Simulation summary

mTASK gives the neutral lithium vacancy (VLi) (site 3 of 5) in Li8TeSe3O16 in P2 (28-atom supercell) (remark: doubtful: the cell, or its vacuum, may be too small for this result) a maximum site-projected spin moment of 0.474 μ_B. r2SCAN gives CrSc3S6 in R-3 a maximum site-projected spin moment of 2.833 μ_B. WC predicts that PbMnTeO6 in P312 (remark: not the ground state) has a maximum site-projected spin moment of 2.614 μ_B. PBEsol predicts that potassium manganese trichloride(1 0 0) in P4/mbm (3.4 Å thin film) (remark: not the ground state) has a maximum site-projected spin moment of 4.393 μ_B. HSE06 gives Ga4ZnMnO8 in F-43m a maximum site-projected spin moment of 4.529 μ_B and a ΔE_mix vs. Fd-3m ZnGa2O4 and Fd-3m MnGa2O4 of 1.335 meV/atom. PBEsol gives IrMnTaTi in F-43m (remark: doubtful) a maximum site-projected spin moment of 0.000 μ_B. HSE06 predicts that InNiRbCl6(11-20) in P312 (6.3 Å thin film) has a maximum site-projected spin moment of 1.704 μ_B. HSE06 gives Fe4ZnMnO8 in F-43m a maximum site-projected spin moment of 4.294 μ_B.